Compound  Case  Theory  Remark  Indium-115 quadrupolar coupling C_Q [MHz]  Asymmetry parameter η of the electric field gradient tensor
InGaZnO$_4$ quenched into the amorphous state at 3 K ps⁻¹  In atom (with a share of the trapped electrons; neighbours O at 2.15, 2.21, 2.22, 2.28 and 2.59 Å; nearest metal In at 2.96 Å; 1.9 Å from the defect) at an O vacancy (charge 0; the missing O was bonded to 2 In and 1 Zn; nearest metals In at 1.8 Å, In at 1.9 Å, Zn at 2.0 Å, Ga at 3.0 Å and Zn at 3.4 Å)  HSE06 on r2SCAN geometries  such values missed their lab check, which had only other elements; a learned potential made the glass  289  0.03